Calculated properties

According to PBEsol (partly with r2SCAN force constants) + T-matrix and Boltzmann transport, the point defect Zn_i in 4H-silicon carbide (direction-averaged, 4H stacking, 1 × 10²⁰ uncharged defects per cm³) (remark: the same calculation in r2SCAN missed its lab check; from a small supercell, whose images affect the defect strongly) has a lattice thermal conductivity at room temperature with defect scattering from force-constant changes only (defect mass neglected) of 253 W/(m·K).